DFT results

According to r2SCAN, La2Au3GaGe4 (P-4m2) has a states at the Fermi level per eV per atom of its element (La 5d) of 0.22, a states at the Fermi level per eV per atom of its element (La 4f) of 0.11, a states at the Fermi level per eV per atom of its element (Au 5d) of 0.078, a states at the Fermi level per eV per atom of its element (Ga 4s) of 0.063, a states at the Fermi level per eV per atom of its element (Ga 4p) of 0.096 and a states at the Fermi level per eV per atom of its element (Ge 4s) of 0.037. According to r2SCAN, Ti6MnBi2 (P-62m) has a states at the Fermi level per eV per atom of its element (Ti 3d) of 0.81, a states at the Fermi level per eV per atom of its element (Mn 3d) of 0.47, a states at the Fermi level per eV per atom of its element (Bi 6s) of 0.003 and a states at the Fermi level per eV per atom of its element (Bi 6p) of 0.054. According to r2SCAN+rVV10, ordered Ba1.5Sr0.5Pt (C2/m) has a states at the Fermi level per eV per atom of its element (Ba 5d) of 0.44, a states at the Fermi level per eV per atom of its element (Sr 4d) of 0.28 and a states at the Fermi level per eV per atom of its element (Pt 5d) of 0.034. At the r2SCAN level, Mg3Al2 (P4132) shows a states at the Fermi level per eV per atom of its element (Al 3p) of 0.29.